CaMgTi4O10 in Amm2, no. 38 (uniaxial strain ε = +1% along [001]) was studied in HSE06+BSE, where its binding energy of the first direct exciton equals 1.353 eV, its photon energy of the first optically allowed exciton resonance equals 3.993 eV and its BSE refractive index at 589 nm equals 1.976.